Computed values

[MACE-MPA-0 (machine-learned potential)] YAgCuSn [F-43m, #216]: lowest optical phonon frequency at Γ (imaginary shown as negative) = 79.95 1/cm
[rVV10] TaWSn2S8 [P3m1]: lowest optical phonon frequency at Γ (imaginary shown as negative) = -58.97 1/cm
[BEEF-vdW] Rb2NaFeH6 [P-3m1]: lowest optical phonon frequency at Γ (imaginary shown as negative) = -59.12 1/cm
[PET-OMat-S (machine-learned potential)] Ti3Fe4Ga [P4/mmm, #123]: lowest optical phonon frequency at Γ (imaginary shown as negative) = 92.37 1/cm
[DFT (PBEsol)] BaAg2ZnSi [Imm2]: lowest optical phonon frequency at Γ (imaginary shown as negative) = 33.54 1/cm
[PET-OMat-S (machine-learned potential)] TaVGe [P-62m, #189]: lowest optical phonon frequency at Γ (imaginary shown as negative) = 84.66 1/cm
[PET-OMat-S (machine-learned potential)] Be2Cd3Se2Te3 [R3m, #160]: lowest optical phonon frequency at Γ (imaginary shown as negative) = 25.82 1/cm
[HSE06 hybrid DFT] V2GaSi [P63/mmc, #194]: lowest optical phonon frequency at Γ (imaginary shown as negative) = 107.2 1/cm